According to r2SCAN, LaRu2GeP (I4mm) (+1% biaxial strain in the (001) plane) has a lowest zone-centre optic mode frequency (negative when imaginary) of 108.1 cm⁻¹.